Simulation summary

At the r²SCAN level, a Zn atom (bonded to 4 O; to 5 O without the defect; 2.53 Å from the defect) at interstitial H (charge -1; as a hydroxyl; nearest metals In at 2.5 Å, Zn at 2.5 Å, In at 2.8 Å, Ga at 2.9 Å and In at 3.0 Å) in amorphous InGaZnO4 of low density (4.75 g/cm³) (remark: not checked against measurements; a learned potential made the glass; metals trap two of the electrons, and in HSE06 such forms are almost never as stable as charge +1; without the cell's charged background, about 0.2 eV higher per unit of positive charge; with the core hole its sign may differ) shows an initial-state Zn 1s binding-energy shift (relative to its element's mean in the defect-free film) of 0.24 eV and an initial-state Zn 1s binding-energy shift (relative to the same atom without the defect) of -0.05 eV.